DFT results

- HfSn2PtSe8 (Cm), nanosheet, 1 layer: PET-OMAD-S+D3(BJ) (machine-learned potential) energy of cleavage 0.62 J/m^2
- Pd3B (Pnma), Ag on the Pd site (Ag_Pd) (13-fold site), 1 in 24: r2SCAN+SOC (remark: doubtful: it includes the strain energy of another functional's geometry) substitutional energy 0.71 eV